compound & system & theory & remark & initial-state O 1s core-level binding energy shift relative to the O average in the defect-free film [eV] & O 1s binding energy shift without final-state effects, relative to the same atom in the absence of the defect [eV] \\
\hline
a-InGaZnO$_{4}$ & O atom (bonded to 2 Ga and 1 Zn; 2.90 Å from the defect) at an O vacancy holding two H (charge 0; as two H on metals; the missing O was bonded to 1 Ga and 3 Zn; nearest metals Zn at 1.7 Å, Zn at 1.9 Å, Zn at 2.5 Å, Ga at 3.1 Å and In at 3.4 Å) & r2SCAN & not checked against measurements; a learned potential made the glass; with the core hole its sign may differ & -0.62 & -0.08 \\